Relaxed structures from a DFT study of the gas-phase protolysis TaH2(CH3O)3 + H2 → TaH3(CH3O)2 + CH3OH

They can include metastable forms and fragments. Learned potentials proposed many of the starting structures.

The products' complex (3 C, 13 H, 3 O and 1 Ta atoms, singlet), relaxed in ωB97X-D3(BJ):
20
pbc="F F F"
Ta -0.507 0.482 0.036
C 2.395 -0.372 -0.972
H 3.031 -0.766 -0.161
H 2.027 -1.214 -1.581
H 3.013 0.282 -1.61
O 1.328 0.362 -0.434
C -1.069 3.451 1.224
H -1.807 3.98 0.6
H -1.455 3.382 2.253
H -0.126 4.02 1.229
O -0.853 2.164 0.713
C -0.121 -2.809 -0.023
H -0.865 -2.865 0.784
H -0.113 -3.739 -0.614
H 0.87 -2.647 0.42
O -0.384 -1.69 -0.879
H -0.567 -0.514 1.514
H -1.378 0.531 -1.528
H -2.113 -0.319 0.202
H -1.306 -1.72 -1.171
